Simulation summary

crystalline RuTa on an amorphous HfSiO₄ substrate, interfacial oxygen 7 nm⁻² was studied in r2SCAN (remark: a learned potential made the glass), where its electrode work function (WF) after interface cleavage equals 4.849 eV and its unrelaxed W_sep equals 1.696 J/m^2.